Computed values

With RPBE on r2SCAN+rVV10 geometries, we obtain for a wurtzite Al0.67Sc0.33N(0001) capacitor with short-circuited Pt(111) electrodes (8 cation planes thick, ordered alloy with zigzag chains of the rarer cation, fcc Pt strained to fit the film, single domain, with 1 N added for each outermost cation at its top interface, at the top electrode) (remark: the same calculation in r2SCAN+rVV10 missed its lab check; an interface reacted; includes any change in the interface's bonding) a change in electron Schottky barrier height on polarization reversal (P away from minus toward the electrode) of 0.49 eV.

Calculations on CCHCCO(ads) → CCHC(ads) + CO(ads) on Ru(10-15) with rev-vdW-DF2 (remark: not checked against measurements) yield an energy of reaction with all species adsorbed separately of -0.71 eV.

With RPBE//rev-vdW-DF2, we obtain for the surface step TiBr* + H* → Ti* + HBr* over Al-terminated Al3Ti(110) (remark: the program warned about an electronic state; a lower minimum lies just before the saddle; the saddle is mainly another motion than the bond's breaking) a barrier height from the separately adsorbed reactants of 2.29 eV.

Calculations on a free-standing (110) film of 8 cation layers cut from cubic (Fm-3m) ZrO2 (with 3 H2O taken up on each face per 36 Å² cell) with r2SCAN+rVV10 (remark: not checked against measurements; the film left that phase as it relaxed, and what it became depends on the search) yield an average cation Bader charge in cation layer 1 from the surface (averaged over both surfaces) of 2.69 e, an average cation Bader charge in cation layer 2 from the surface (averaged over both surfaces) of 2.69 e, an average cation Bader charge in cation layer 3 from the surface (averaged over both surfaces) of 2.68 e and an average cation Bader charge in cation layer 4 from the surface (averaged over both surfaces) of 2.68 e.

Calculations on Al (Fm-3m, #225) (under uniaxial tension along [110], all other stress components relaxed) with r2SCAN yield a lowest vibrational frequency of a small supercell strained 10% in tension (rigid translations removed, imaginary shown as negative) of 1.29 THz.

Calculations on gaseous OsCl3⁻ (quintet, anion of: osmium trichloride) with ωB97M-V//ωB97X-D3(BJ) yield a relative electronic energy of the triplet (quintet = 0) of 0.43 eV.

With DD-r2SCAN, we obtain for Ti on Hf's site in monoclinic HfO2 (P21/c) (net spin 1 μB at charge +1 and 0 μB at charge 0) (remark: such values missed their lab check) an energy of the effective phonon mode at charge +1, 1D configuration coordinate for the +1/0 transition of 31 meV, a relaxation energy in charge state 0, from the equilibrium geometry of charge state +1 of 1.41 eV, a S (q = 0, from the q = +1 geometry) of 37, an energy of the effective phonon mode at charge 0, 1D configuration coordinate for the +1/0 transition of 33 meV and an emission linewidth at 0 K for electron capture by the +1 charge state of 0.57 eV.

Calculations on pyrite-type RhSe2 (DFT-r2SCAN optimised crystal structure) with LAK + Boltzmann transport with a constant mean free path (remark: not checked against measurements) yield a transverse orbital magnetoresistance Δρ/ρ at Bλ = 100 T nm (averaged over three axes) of 1.9 %, a transverse orbital magnetoresistance Δρ/ρ at Bλ = 1000 T nm (averaged over three axes) of 35 %, an orbital LMR at B × MFP = 100 T nm (mean of three axes) of 0.95 % and an orbital LMR at B × MFP = 1000 T nm (mean of three axes) of 19 %.

Calculations on Al(C2H5)3Cl* → Al(C2H5)3* + Cl* on Al/Sc-terminated Al3Sc(111) with r2SCAN+rVV10//rev-vdW-DF2 (remark: the same calculation in rev-vdW-DF2 missed its lab check; the barrier may be too low, as DFT didn't follow the whole path) yield an activation barrier relative to the adsorbed reactant of 0.15 eV.

Calculations on the H–vacancy complex in W (Im-3m, #229) (H at a site neighboring 5 W) with r2SCAN yield a nearest H–W separation of 1.87 Å and a distance from H to the nearest ideal W lattice site (vacant) of 1.29 Å.

Calculations on a surface Si atom (bonded to 2 O and C, and to F of the adsorbate; 1.9 Å below the adsorbate-free surface's top heavy atom) beside reacted F2 (split into F (on Si) and CH3F (with CH3 from the slab, with no bond to the surface)) on am-SiO2 with a surface concentration of 4.1 Si-CH3 moieties per nm² (surface coverage 0.69 nm⁻²) with r2SCAN on r2SCAN+rVV10 geometries (remark: one small patch, and a learned potential made the glass; other products may be lower) yield a ground-state partial charge on Si from Bader analysis of 3.13 e and a Bader charge of Si with the core hole (hole charge included) of 3.05 e.

With a mean-field microkinetic model on rev-vdW-DF2 (worse than guessing on published processes), we obtain for thermal ALD of Ni2Si on Ni-terminated δ-Ni2Si(100) (axes b < a < c) from Ni(iPr-dad)2, then SiHCl3, then H2 (doses: 10 Pa for 2 s then 100 Pa for 10 s then 100 Pa for 10 s, with 5 s purges, iPr-dad: 1,4-diisopropyl-1,4-diazabutadiene) (remark: this model missed its lab check; growth from the precursor alone may be false; the model has no sink for the precursor's carbon, so any that stays limits growth; some by-products' volatility is assumed; no growth of Ni2Si, with solid Si3N4 favoured; that may be false, as this functional puts deposition too far uphill; not yet steady) a net Ni atom uptake per ALD cycle at 100 °C of 0.015 atoms/nm² and a net Si atom uptake per ALD cycle at 100 °C of 0.020 atoms/nm².

With r2SCAN+rVV10//rev-vdW-DF2, we obtain for OCHNCHCO adsorbed on Cu(111) (remark: the same calculation in rev-vdW-DF2 missed its lab check) an E_form using H2O, CH4, NH3 and H2 gases as references of 6.05 eV.

Calculations on PdBa2P3 (P21/c, #14) (crystal structure from r²SCAN, cell edges a, b, c in order of increasing length) with HSE06 + Boltzmann transport with a constant relaxation time (remark: the same calculation in r2SCAN missed its lab check on Hall coefficients for a constant mean free path; without dispersion, so weakly bound layers or chains may lie too far apart; a component's sign depends on the scattering that is assumed; so anisotropic that a polycrystal's value can lie far from the mean) yield an ordinary RH at 295 K (low-field limit, directional average, negative if electron-like) of 12.9 ×10⁻¹⁰ m³/C.

With ωB97M-V/SMD//B3LYP-D4, we obtain for the third transition state in the aqueous cleavage of the Ge-Ge bond of Ge(OH)3-GeH3 (a cluster model of germanium) by F⁻ (3 further explicit waters, etchant at 1 mol/L, associative path; at this point: H transfer) an IAO atomic charge at the Ge centre of 1.79 e and an IAO partial charge of the leaving germanium atom of -0.11 e.

With PBEsol + Boltzmann transport with electron-phonon scattering, we obtain for Heusler InAg2Li (remark: the same calculation in r2SCAN missed its lab check on Hall coefficients for a constant mean free path) a low-field ordinary Hall constant at 295 K (positive if hole-like) of 0.567 ×10⁻¹⁰ m³/C and a phonon-limited μH(295 K) of 8.3 cm2/V·s.

Calculations on an O atom (bonded to 3 In and 1 Zn; 3.88 Å from the defect) at an O vacancy holding one H (charge -1; as H on metal; the missing O was bonded to 2 In and 2 Ga; nearest metals Ga at 2.0 Å, In at 2.1 Å, In at 2.2 Å, Ga at 2.2 Å and In at 3.5 Å) in amorphous oxide with a metal composition of In:Ga:Zn = 3:2:1 with r2SCAN (remark: such values missed their lab check; a learned potential made the glass; metals trap two of the electrons, and in HSE06 such forms are almost never as stable as charge +1) yield a ¹⁷O C_Q of 3.82 MHz and an EFG asymmetry parameter η of 0.72.

With HSE06 ΔSCF on r2SCAN+rVV10 geometries, we obtain for a Mn atom (bonded to 5 C and Mn; one of 2 alike) of gaseous dimanganese decacarbonyl (Mn2(CO)10) (molecule in vacuo) (remark: its lab check passed, but lacked some of these elements; its calibration, in a metal, may not carry over; less sure for a transition metal in a compound) a Mn 2p3/2 binding energy (referenced to the vacuum level, calibrated to one measured line) of 646.75 eV.

Calculations on wurtzite ZnO alloyed with Mg at 66.7% of the cation sites ((0001) film, +1% biaxial strain, one Mg32Zn16O48 SQS) with r2SCAN+rVV10 yield a Q_Bader(Mg), mean of 1.73 e, a Q_Bader(Zn), mean of 1.27 e and a Q_Bader(O), mean of -1.58 e.

With r2SCAN+rVV10, we obtain for Pca2₁ ZrO2 with 6.25% B on cation sites, compensated by vacancies on 1.56% of O sites (stress-free, single Zr30B2O63 special quasirandom structure, lowest-barrier path found without constraints for polarization reversal in 32 formula units) (remark: not checked against measurements; the saddle is unconfirmed) an energy barrier to polarisation reversal, ΔEb of 61.7 meV per formula unit.

With DD-PBE0 on HSE06 geometries, we obtain for the O(N)-C(Si) complex in beta-Si3N4 (charge -2, spin 1/2, on the N site with 3 Si at a mean 1.74 Å, about C1 symmetry, nucleus: Si with 4 N at 1.71 to 1.74 Å, 2.51 Å from the atom with the most spin) a Voronoi atomic spin population ρ of 0.023 electrons.

Calculations on gaseous RuCl2Br⁺ (triplet, cation of: bromodichlororuthenium) with B2GP-PLYP-D3(BJ)//ωB97X-D3(BJ) (remark: a ground state's spin is unsure) yield a ΔE_elec (quintet − triplet) of 0.14 eV.

Calculations on In adatom on free-standing monolayer h-BN with rev-vdW-DF2 (remark: not checked against measurements) yield a binding energy of the free neutral atom to the sheet (positive if bound) of 0.29 eV.

Calculations on the etch step CH3F(g) → CH3 (on 1 O) + F (on 1 In and 1 Zn) (CH3F breaking its C-F bond) on amorphous InGaZnO4 with an unpassivated surface (1.16 nm^2 surface supercell) with r2SCAN+rVV10 (remark: not checked against measurements; one patch of a glass that a learned potential made) yield an intrinsic barrier from the adsorbed state of 1.68 eV, a transition-state energy relative to the separated reactants of 0.84 eV and a barrier height for the reverse reaction of 1.39 eV.